- trigonal MnPtRhO6 (space group P-31c, #163): DFT (r2SCAN) electron occupation of the 3d subshell per manganese atom 4.9, centre of gravity of the occupied Mn 3d states with respect to the Fermi energy -3.92 eV, electron occupation of the 5d subshell per platinum atom 7.5, centre of gravity of the occupied Pt 5d states with respect to the Fermi energy -4.66 eV, electron occupation of the 4d subshell per rhodium atom 7.0, centre of gravity of the occupied Rh 4d states with respect to the Fermi energy -3.39 eV
- Mg4Pd15Sn (space group P4/mmm): DFT (r2SCAN) electron occupation of the 4d subshell per palladium atom 9.4, centre of gravity of the occupied Pd 4d states with respect to the Fermi energy -2.57 eV, electron occupation of the 5s subshell per tin atom 1.4, centre of gravity of the occupied Sn 5s states with respect to the Fermi energy -7.49 eV, electron occupation of the 5p subshell per tin atom 2.4, centre of gravity of the occupied Sn 5p states with respect to the Fermi energy -4.24 eV
- SrHf2F11 (space group Ibam): DFT (r2SCAN) electron occupation of the 5d subshell per hafnium atom 1.4, centre of gravity of the occupied Hf 5d states with respect to the Fermi energy -2.72 eV, electron occupation of the 2p subshell per fluorine atom 5.5, centre of gravity of the occupied F 2p states with respect to the Fermi energy -1.47 eV
- hexagonal Nb5Se8 (space group P6_3/mmc, #194): DFT (r2SCAN) electron occupation of the 4d subshell per niobium atom 4.2, centre of gravity of the occupied Nb 4d states with respect to the Fermi energy -2.68 eV, electron occupation of the 4p subshell per selenium atom 4.3, centre of gravity of the occupied Se 4p states with respect to the Fermi energy -3.62 eV
- NpRh3 (space group Pm-3m): DFT (r2SCAN) electron occupation of the 6d subshell per neptunium atom 2.8, centre of gravity of the occupied Np 6d states with respect to the Fermi energy -3.21 eV, electron occupation of the 5f subshell per neptunium atom 3.9, centre of gravity of the occupied Np 5f states with respect to the Fermi energy -1.10 eV, electron occupation of the 4d subshell per rhodium atom 8.1, centre of gravity of the occupied Rh 4d states with respect to the Fermi energy -2.65 eV
- trigonal AgCuOsCl6 (space group P-31c, #163): DFT (r2SCAN) electron occupation of the 4d subshell per silver atom 9.9, band center ε_4d − E_VBM of occupied Ag states -2.96 eV, electron occupation of the 3d subshell per copper atom 9.6, band center ε_3d − E_VBM of occupied Cu states -1.67 eV, electron occupation of the 5d subshell per osmium atom 6.3, band center ε_5d − E_VBM of occupied Os states -3.05 eV
- tetragonal Ba2In7Sn (space group P-4m2, #115): DFT (r2SCAN) electron occupation of the 5p subshell per barium atom 6.0, centre of gravity of the occupied Ba 5p states with respect to the Fermi energy -14.53 eV, electron occupation of the 5s subshell per indium atom 1.2, centre of gravity of the occupied In 5s states with respect to the Fermi energy -5.80 eV, electron occupation of the 5p subshell per indium atom 2.2, centre of gravity of the occupied In 5p states with respect to the Fermi energy -3.00 eV
- Rb3MnF7 (space group P4/mbm): r2SCAN+U electron occupation of the 4p subshell per rubidium atom 6.0, band center ε_4p − E_VBM of occupied Rb states -7.89 eV, electron occupation of the 3d subshell per manganese atom 4.6, band center ε_3d − E_VBM of occupied Mn states -4.54 eV, electron occupation of the 2p subshell per fluorine atom 5.7, band center ε_2p − E_VBM of occupied F states -2.73 eV